Zr3InB (Pm-3m), neutral B vacancy, 35-atom cell by DFT-LDA → electronic density of states near the Fermi level (within about 0.4 eV) 0.736 states/eV per atom
NbRuNiAl (I-4m2), neutral Al-on-Ni antisite, 32-atom cell by r2SCAN+rVV10 → electronic density of states near the Fermi level (within about 0.4 eV) 0.574 states/eV per atom
SrPtAl6 (P4/mmm, #123) by rVV10 → electronic density of states near the Fermi level (within about 0.4 eV) 0.299 states/eV per atom
Zn7Ga3 (P-1, #2), neutral missing zinc atom (v_{Zn}) (site 3 of 4), 30-atom host supercell by vdW-DF-cx → electronic density of states near the Fermi level (within about 0.4 eV) 0.270 states/eV per atom
In3NSb2 (I-4m2) by HSE → electronic density of states near the Fermi level (within about 0.4 eV) 0.140 states/eV per atom
Ca4MgAg (P4/mmm, #123), cadmium dopant on a silver site (Cd_{Ag}), site fraction 1/4 by GGA-PBEsol → electronic density of states near the Fermi level (within about 0.4 eV) 0.912 states/eV per atom
Y3Ni8Ag (Cm) by r2SCAN+rVV10 → electronic density of states near the Fermi level (within about 0.4 eV) 0.788 states/eV per atom
Sc5S6 (C2/m, #12), indium dopant on a scandium site (In_{Sc}) (site 3 of 3), site fraction 1/15 by r²SCAN → electronic density of states near the Fermi level (within about 0.4 eV) 0.416 states/eV per atom